Calculated properties

Q: What does r2SCAN give for BaSO3 in P21/m?
A: The density-of-states mass of conduction electrons is 1.7 m_0, the electron effective density of states (Nc) at 300 K is 5.5e+19 cm^-3, the ΔE to next CB is 0.00 eV, the effective mass of holes is 2.4 m_0, the hole density-of-states effective mass is 4.2 m_0 and the effective density of states at the valence band edge at 300 K is 2.1e+20 cm^-3.

Task: estimate the r2SCAN+U result for NaAc3Mn2O9 in P-3m1.
Answer: enthalpy of formation -2.94 eV per atom

Q: What does r2SCAN give for Ba6MgSi2 in Immm?
A: The partial DOS of Ba 5d states at EF per eV and Ba atom is 0.34 and the partial DOS of Si 3p states at EF per eV and Si atom is 0.12.

Q: What does r2SCAN give for CaIr2Si in I4_1/amd?
A: The principal EFG component Vzz at the Ca site is -1.42 ×10²¹ V/m², the asymmetry parameter of the electric field gradient at Ca is 0.65, the modulus of the calcium nuclear quadrupole coupling e²Qq/h is 1.40 MHz, the max. NQR freq. (Ca) is 0.286 MHz, the principal EFG component Vzz at the Si site is -2.10 ×10²¹ V/m² and the asymmetry parameter of the electric field gradient at Si is 0.15.

Q: What does r2SCAN+rVV10 give for C10H10ClFN2OS in P-1?
A: The avg. Bader vol. (C) is 9.0 Å3, the avg. Bader vol. (H) is 5.5 Å3, the avg. Bader vol. (O) is 17.5 Å3, the avg. Bader vol. (N) is 13.5 Å3, the avg. Bader vol. (S) is 28.5 Å3 and the avg. Bader vol. (Cl) is 30.0 Å3.

Task: estimate the r2SCAN+U shifted to the HSE06 gap result for MnGa2F6 in C2/c.
Answer: n∞ 1.53, high-frequency dielectric constant 2.35, refractive index at a wavelength of 589 nm 1.55, long-wavelength birefringence 0.036, optical birefringence at 589 nm 0.042 and Abbe no. 42

Task: estimate the r2SCAN+rVV10 result for CrTc2O8 in C2/m.
Answer: enthalpy of formation -1.66 eV per atom

Task: estimate the r2SCAN result for NiPt2Cu in I4/mmm.
Answer: Ni–Pt nearest-neighbor distance 2.63 Å and Pt–Cu nearest-neighbor distance 2.63 Å

Q: What does r2SCAN give for TlFeVSe3 in P21/m?
A: The calculated minimum direct energy gap is 0.60 eV and the calculated electronic band gap Eg with SOC included is 0.48 eV.

Task: estimate the r2SCAN result for Ni2RhZnC in P4/mmm.
Answer: mean imaginary dielectric constant ε₂ due to interband transitions at wavelengths of 800 to 2500 nm 33

Q: What does r2SCAN+rVV10 give for Y6CuTe5 in C2/m?
A: The reflectance dip wavelength is 500 nm and the reflectance at the dip is 24 %.

Q: What does r2SCAN give for Ag3ScSb3Se8 in R-3m?
A: The enthalpy of formation is -0.50 eV per atom.